| Compound | System | Theory | Bader charge of the reacting Ru atom at the transition state [e] | Bader charge of the reacting C atom at the transition state [e] | Bader charge of the reacting H atom at the transition state [e] |
|---|---|---|---|---|---|
| Ru(0001), with a quarter layer of O in hcp hollows (2×2) | reaction aniline → C6H6N* + H* (by C-H scission, on the surface's metal atoms), 1.01 nm² cell | r²SCAN+rVV10 | 0.12 | -0.17 | -0.04 |